Calculated properties

Compound & Space group & Case & Theory & Remark & Result \\
\hline
niobium trisulfide-I & - & - & r2SCAN + SOC & The undoped crystal's own electrons and holes change the coefficient by 10 μV/K or more up to 10¹⁹ per cm³ at 600 K and up to 10²⁰ at 900 K, and the second set's often at heavier doping and lower temperature too. Those values, of which some even have their sign reversed, hang on the gap, and on giving electrons and holes the same relaxation time. r2SCAN usually makes a gap too narrow. HSE06 gives these bands a gap of 1.09 eV & thermopower of the undoped material at room temperature assuming DOS-proportional scattering -781 μV K⁻¹; thermopower of the undoped material at 600 K assuming DOS-proportional scattering -423 μV K⁻¹; thermopower of the undoped material at 900 K assuming DOS-proportional scattering -307 μV K⁻¹ \\
KBPO$_4$F & Cc, No. 9 & - & r2SCAN & signs depend on the cell's orientation & Pockels coefficient r$_{33}$ -0.29 pm/V; Pockels coefficient r$_{51}$ 0.21 pm/V; Pockels coefficient r$_{23}$ 0.19 pm/V; Pockels coefficient r$_{13}$ -0.14 pm/V \\
ZnAs2 & P21/c & - & r2SCAN + SOC & The undoped crystal's own electrons and holes change the coefficient by 10 μV/K or more up to 10¹⁸ per cm³ at 600 K and up to 10¹⁹ at 900 K, and the second set's often at heavier doping and lower temperature too. Those values hang on the gap, and on giving electrons and holes the same relaxation time. r2SCAN usually makes a gap too narrow. HSE06 gives these bands a gap of 0.91 eV & intrinsic S at room temperature along the principal axis with the smallest σ -863 μV K⁻¹; intrinsic S at T = 600 K along the principal axis with the smallest σ -452 μV K⁻¹; intrinsic S at T = 900 K along the principal axis with the smallest σ -305 μV K⁻¹ \\
BaAl$_2$Si$_2$ & Cmcm, No. 63 & - & r2SCAN & - & ħω_max 52 meV \\
AgScV$_2$O$_7$ & C2, No. 5 & n-type conduction & HSE06 + SOC & - & maximum S²σ/τ at room temperature 12 ×10¹⁰ W/(m K² s); maximum S²σ/τ at 600 K 23 ×10¹⁰ W/(m K² s); maximum S²σ/τ at 900 K 26 ×10¹⁰ W/(m K² s) \\
MgTe$_2$O$_5$ & Pbcn, No. 60 & - & r2SCAN & - & single-axis rms displacement u$_{rms}$ (Mg, 0 K) 0.052 Å; single-axis rms displacement u$_{rms}$ (Te, 0 K) 0.034 Å; single-axis rms displacement u$_{rms}$ (O, 0 K) 0.063 Å \\
zinc silicate & I$\bar{4}$2d, No. 122 & absolute temperature 300 K & r2SCAN & - & median heat-carrier MFP 84 nm; κ-weighted median phonon speed 2.9 km s⁻¹; τ$_{median}$ of heat-conducting phonons 22 ps \\
bulk Janus 3R-molybdenum sulfide selenide & - & - & r2SCAN+rVV10 and r2SCAN & - & stiffness coefficient c$_{11}$ 210 GPa; stiffness coefficient c$_{12}$ 53.5 GPa; stiffness coefficient c$_{13}$ 14.1 GPa; stiffness coefficient c$_{33}$ 45.5 GPa; stiffness coefficient c$_{44}$ 16.6 GPa; stiffness coefficient c$_{14}$ 4.2 GPa \\